Calculated properties

Crystal, Symmetry, Functional, Bulk modulus [GPa]
LaRh3Al2, "P6/mmm, no. 191", rev-vdW-DF2, 139
MgBeGe2As4, "I-4, no. 82", PET-OMAD-S (machine-learned potential), 61
W2TiMoTe8, "Pmm2, no. 25", rVV10, 39
BaAgBi, "P-6m2, no. 187", PBEsol, 40
Na2LiAlI4, "I4/mmm, no. 139", HISS+SOC, 17
Ba3InO, Pm-3m, HSE06, 33
Ca3SnSe4, "Pm-3m, no. 221", LDA, 57
Sc3RhIn3Si2, "P-62m, no. 189", PET-OMAD-S (machine-learned potential), 99